First-principles data

β-Si3N4 (0001) surface without adsorbates, Zr atom (bonded to 3 N and C, and to 3 N of the surface) of intact adsorbed ZrCp(NMe2)3, adsorbed at a surface density of 0.67 × 10¹⁴ per cm² | r2SCAN ΔSCF on r2SCAN+rVV10 geometries (remark: not checked against measurements; the surface is metastable, as it has a lower form; partly dissociated, with a bond stretched by over 18%; less sure for a transition metal in a compound) | initial-state part of the Zr 3d5/2 shift (relative to Zr bonded to 3 N and 5 C in gaseous ZrCp(NMe2)3): 3.05 eV